DFT results

| Formula | Space group | Case | Method | Remark | net magnetization [μB per atom] |
|---|---|---|---|---|---|
| CsPrS2 | R-3m, #166 | - | DFT-PBEsol | - | 0.50 |
| ErNi2Ge2 | I4/mmm, #139 | - | DFT-PBEsol | - | 0.52 |
| PtNi6Zn2(100) slab | C2/m, #12 | 11.3 Å film | DFT-HSE06 | - | 0.52 |
| NaCuF3(001) slab | Pnma, #62 | 5.4 Å film | SOGGA | - | 0.08 |
| Co5Si | P4/mmm, #123 | - | DFT-PBEsol | - | 1.04 |
| Rb2PuCl6 | P-3m1, #164 | - | PBEsol+SOC | - | 0.41 |
| Mn8Si(110) slab | I4/mmm, #139 | 5.2 Å film | DFT-PBEsol | doubtful | 1.07 |
| GdRhSi(110) slab | Pnma, #62 | 7.3 Å film | DFT-PBEsol | - | 2.40 |
| Mg6MnGa2(10-10) slab | P-62m, #189 | 20.8 Å film | vdW-DF-cx | not the ground state | 0.36 |
| Ag2Cr2SiS6 | C2/m, #12 | - | DFT-r2SCAN | not the ground state | 0.55 |
| TbPdIn | P-62m | - | DFT-PBEsol | - | 1.98 |
| ordered W0.5Mo0.5Pt2 | - | film with its surfaces parallel to the (110) planes, about 8 Å thick, with Fe for the outermost Mo | DFT-PBEsol | - | 0.26 |